{"formula": "amorphous InGaZnO4 of low density (4.75 g/cm³)", "case": "O atom (neighbours Ga at 1.89 Å (which has 4 O), Ga at 1.90 Å (4 O), In at 2.15 Å (5 O)), defect-free, quenched sample 2, 1 eV broadening, energy scale calibrated to ZnO's measured peak", "xc": "r2SCAN with half a core hole", "remark": "such values missed their lab check; a learned potential made the glass", "leading-edge position of the O K-edge XAS at σ_abs = 0.25 Mb [eV]": 532.04, "absorption-weighted mean photon energy ⟨E⟩ at the O K edge from 528 to 548 eV [eV]": 538.80, "energy of the 1st of 3 peaks in the oxygen K-edge X-ray absorption spectrum [eV]": 533.5, "energy of the 2nd of 3 peaks in the O K-edge XANES [eV]": 536.2, "O K-edge XANES peak position (peak 3 of 3) [eV]": 538.4}